Crystal; Case; Method; Remark; Result
methylated amorphous SiO2 (a model of SiOCH), with 2.8 Si-CH3 and 1.4 OH per nm²; "reaction O-H* + Ru(cymene)(chd) → O-Ru(cymene)(chd·H)* (Ru(cymene)(chd) = (1,3-cyclohexadiene)(p-cymene)ruthenium) at a full inhibitor layer of (dimethylamino)trimethylsilane (bound by SiMe3(NMe2) + H* → SiC3H9* + C2H7N; 0.7 per nm²), 1.45 nm² cell, gas at 10 Pa"; transition-state theory on rev-vdW-DF2//r2SCAN+rVV10; "not checked against measurements; from a constrained structure, not a true saddle; one patch of a glass that a learned potential made; the slab may have a lower form; with estimated vibrations"; "Arrhenius activation energy Ea with the adsorbed state as initial state, T = 250 °C 1.68 eV; decadic logarithm of the rate coefficient in s⁻¹ for reaction out of the adsorbed state at 250 °C -4.4; log10 of the backward rate constant (s⁻¹) at 250 °C 1.7; log10 of the forward turnover frequency in s⁻¹ at 250 °C, neglecting the reverse reaction -13.2"
bare amorphous InGaZnO4; Cl atom (bonded to 2 Zn of the surface) of reacted Cl2 (split into Cl (on Zn) and Cl (on O and Zn)), coverage 0.86 per nm²; HSE06 ΔSCF on r2SCAN+rVV10 geometries; "its lab check passed, but had no case like this; one small patch, and a learned potential made the glass; other products may be lower"; Cl 2p3/2 XPS peak position on a binding-energy scale zeroed at the adsorbate-free surface's vacuum level and calibrated with one measured line 205.03 eV